| crystal | space group | method | remark | incompressibility [GPa] | measured |
|---|---|---|---|---|---|
| PbCd3Se2Te2 | Amm2 | PET-MAD-S 1.6 (machine-learned potential) | - | 35 | - |
| NaLiAu2Pb2Te4 | P2 | GGA-PBEsol | - | 27 | - |
| ScAl3AsS3 | Immm | PET-OMAD-S (machine-learned potential) | - | 69 | - |
| Cs2Na2PoTe | Imma | GGA-PBEsol | - | 15 | - |
| YNiRh | P-6m2 | BEEF-vdW | - | 109 | - |
| VW3N4 | Amm2 | GGA-PBEsol | - | 393 | - |
| K2SiCl6 | Fm-3m | WC | - | 16 | - |
| La5YAu4Ga2 | I4mm | GGA-PBEsol | - | 71 | - |
| CaYPt2 | P4/mmm | GGA-PBEsol | - | 90 | - |
| VPt2Ag | P4/mmm | HSE | - | 193 | - |
| Pd4Ga | Cmmm | PET-OMat-S (machine-learned potential) | - | 140 | - |
| Zn2SnSe4 | I-4 | MACE-MPA-0 (machine-learned potential) | - | 34 | - |
| scandium orthoaluminate | R-3 | PET-OMat-S (machine-learned potential) | - | 194 | ScAlO3 (GdFeO3-type perovskite, Pnma): bulk modulus 218 GPa (isothermal, from high-pressure compression) |
| CaInGe | P3m1 | PET-OMAD-S (machine-learned potential) | - | 36 | - |
| Er2AsO2 | I4/mmm | SevenNet-l3i5 (machine-learned potential) | - | 74 | - |
| ZrNiCdAl | P-6m2 | GGA-PBEsol | - | 125 | - |
| Ca2Pd3Au | R-3m | MACE-MPA-0 (machine-learned potential) | - | 79 | - |
| MoGe2C3 | P3m1 | GGA-PBEsol | - | 196 | - |
| HfAgCu | I4mm | SevenNet-l3i5 (machine-learned potential) | - | 117 | - |
| cadmium silicon diarsenide | P-4m2 | GGA-PBEsol | - | 65 | - |
| Mg3HfZr2Ir3In3 | Imm2 | MACE-MPA-0+D3(BJ) (machine-learned potential) | - | 163 | - |
| SrMgCuSi2 | I-4m2 | PET-OMat-S (machine-learned potential) | - | 64 | - |
| ZrSc7As4 | I-42m | GGA-PBEsol | - | 95 | - |
| Fe3AlNi2 | P3m1 | GGA-PBEsol | doubtful | 194 | - |
| Sc2SeS | R3m | PET-OMAD-S (machine-learned potential) | - | 96 | - |
| half-Heusler TiIrSb | - | GGA-PBEsol | - | 173 | - |
| NaCaP | P4/nmm | GGA-PBEsol | - | 44 | - |
| Cd2Mg2SeTe3 | Pmm2 | GGA-PBEsol | - | 41 | - |
| B2NP | P-4m2 | PET-OMat-S (machine-learned potential) | - | 220 | - |
| Ga4NSbPAs | I-4 | PET-OMat-S (machine-learned potential) | - | 74 | - |
| ScInS2 | P6_3/mmc | GGA-PBEsol | - | 54 | - |
| ScNiGe | P6_3mc | GGA-PBEsol | - | 129 | - |